Simulation summary

Within RPBE ΔSCF on r2SCAN+rVV10 geometries, a surface Ru atom (bonded to 6 Al and 4 Ru, and to Ti of the adsorbate; 0.1 Å below the adsorbate-free surface's top heavy atom) beside intact adsorbed Ti(OMe)4 on clean (110) surface of RuAl (adsorbate coverage of 1.00 per nm²) (remark: its lab check passed, but had no case like this) is found to have a Ru 3d5/2 BE shift from the substrate signal of 0.13 eV.